Computed values

Ca2SiSe4 (P21/m, no. 11), lattice fixed to that of Ca2SiS4 by M06 -> computed smallest direct gap 3.683 eV
Ca2Al2Te5 (P-3m1, no. 164), +1.6% biaxial strain in (0001), no Poisson relaxation by HSE03 -> computed smallest direct gap 0.775 eV